Computed values

Na2AgCl3 (Immm), (010) surface, 11.1 Å film
functional: r²SCAN
surface energy: 0.20 J/m2

HgAsP(112̄0) slab (R3m, rhombohedral), d_slab = 5.2 Å
functional: PBEsol
surface energy: 0.37 J/m2

NaLi2LaP2 (P-3m1), (10-10) surface, 11.1 Å film
functional: BLYP+D3
remark: doubtful: it includes the strain energy of another functional's geometry
surface energy: 1.51 J/m2

MgSn2As2 (R-3m), (11-20) surface, 8.1 Å film
functional: SG4
remark: doubtful: it includes the strain energy of another functional's geometry
surface energy: 0.61 J/m2

PdMnP(100) slab (P4/nmm, tetragonal), d_slab = 9.1 Å
functional: HSE12s
remark: doubtful: it includes the strain energy of another functional's geometry
surface energy: -0.21 J/m2

titanium monoselenide(112̄0) slab (P6̄m2, hexagonal), d_slab = 11.8 Å
functional: PBEsol
surface energy: 1.52 J/m2

NiSn2 (Pnma), (010) surface, 8.0 Å film
functional: HSE06
remark: doubtful: it includes the strain energy of another functional's geometry
surface energy: 0.85 J/m2

PdAg3 (P63/mmc), (0001) surface, 11.6 Å film
functional: PET-MAD-S 1.6 (machine-learned potential)
surface energy: 1.04 J/m2

Al₂MnCr(110) slab (P4mm, tetragonal), d_slab = 8.2 Å
functional: r²SCAN+rVV10
surface energy: 2.23 J/m2

BaAsF(001) slab (Cmcm, orthorhombic), d_slab = 6.5 Å
functional: r²SCAN
surface energy: 0.52 J/m2

VTi₄Ge₃(101) slab (I4/mcm, tetragonal), d_slab = 8.8 Å
functional: PBEsol
surface energy: 2.11 J/m2

Bi₂SrLi₄(112̄0) slab (R3̄m, rhombohedral), d_slab = 11.9 Å
functional: HSE12+SOC
remark: doubtful: it includes the strain energy of another functional's geometry
surface energy: 0.61 J/m2

Ba₄SiCl₄(110) slab (C2/m, monoclinic), d_slab = 13.2 Å
functional: PBEsol
surface energy: 0.46 J/m2

In₂Mg(101̄0) slab (P6̄2m, hexagonal), d_slab = 19.4 Å
functional: PET-OMAD-S (machine-learned potential)
surface energy: 0.54 J/m2

CaLi₂Ge(110) slab (Fm3̄m, cubic), d_slab = 11.6 Å
functional: PBEsol
surface energy: 0.82 J/m2

AlAu₈(100) slab (C2/m, monoclinic), d_slab = 4.4 Å
functional: PBEsol
surface energy: 1.22 J/m2